Calculated properties

* Zn3Au2Sr3(041) surface [Cmcm]: r2SCAN work function 2.76 eV